First-principles data

Calculations on tetragonal BaTiO3 (+0.75% biaxial strain in the (100) plane) with GGA-PBE yield a strain-induced change in total energy of 0.884 meV per atom and an average in-plane stress (tensile positive) of 1.446 GPa.
With rigid-ion Morse (force field), we obtain for orthorhombic ordered Mg0.5Zn0.5O [Pmc21, orthorhombic] (+1% uniaxial strain along [100]) a strain-induced change in total energy of 0.316 meV per atom and a stress along the uniaxial loading direction (positive for tension) of 0.859 GPa.
With PET-OMat-S (machine-learned potential), we obtain for monoclinic In5N2P3 [Cm, monoclinic] (-1% biaxial strain in the (11-20) plane) a strain-induced change in total energy of 1.837 meV per atom and an average in-plane stress (tensile positive) of -1.389 GPa.
With GGA-PBEsol, we obtain for a freestanding sheet of PtTe2 (+4% biaxial strain in its plane) (remark: doubtful) a strain-induced change in total energy of 37.81 meV per atom.
With PET-MAD-S 1.6+D3(BJ) (machine-learned potential), we obtain for trigonal ordered MoS1.5Se0.5 [P3m1, trigonal] (-2% uniaxial strain along [0001]) a strain-induced change in total energy of 1.377 meV per atom and a stress along the uniaxial loading direction (positive for tension) of -1.229 GPa.
Calculations on orthorhombic AuAg2Bi2 [Cmce, orthorhombic] (+2.4% biaxial strain in the (100) plane) with GGA-PBEsol yield a strain-induced change in total energy of 7.782 meV per atom and an average in-plane stress (tensile positive) of 1.680 GPa.
With PW91, we obtain for rhombohedral ordered HgS0.6Se0.4 [R3m, rhombohedral] (+2% biaxial strain in the (0001) plane, other dimensions held) a strain-induced change in total energy of 8.117 meV per atom and an average in-plane stress (tensile positive) of 2.177 GPa.
Calculations on trigonal ordered ZnS0.5Se0.5 [P3m1, trigonal] (+1.5% uniaxial strain along [11-20]) with PET-OMat-S (machine-learned potential) yield a strain-induced change in total energy of 1.245 meV per atom and a stress along the uniaxial loading direction (positive for tension) of 1.204 GPa.
Calculations on monoclinic LuTa3O9 [P21/m, monoclinic] (-2.25% biaxial strain in the (100) plane, other dimensions held) with GGA-PBEsol yield a strain-induced change in total energy of 15.68 meV per atom and an average in-plane stress (tensile positive) of -9.155 GPa.
With r2SCAN+D3(BJ)-ATM, we obtain for rock-salt KF (+1% uniaxial strain along [001]) a strain-induced change in total energy of 0.434 meV per atom and a stress along the uniaxial loading direction (positive for tension) of 0.731 GPa.
With PET-MAD-S 1.6 (machine-learned potential), we obtain for cubic LaB6 [Pm-3m, cubic] (-3% biaxial strain in the (111) plane, other dimensions held) a strain-induced change in total energy of 18.26 meV per atom and an average in-plane stress (tensile positive) of -10.07 GPa.
Calculations on a freestanding sheet of Bi3SbTe6 (+3.2% biaxial strain in its plane) with GGA-PBEsol yield a strain-induced change in total energy of 13.94 meV per atom and a mean normal membrane stress (tension positive) of 2.041 N/m.